First-principles data

| crystal | symmetry | method | magnetic moment per atom [Bohr magnetons per atom] |
|---|---|---|---|
| triclinic MoSr3Te5 | #2 | r2SCAN+rVV10 | 0.00 |
| Sr2ZrSe4 | P21/c | r2SCAN+rVV10 | 0.00 |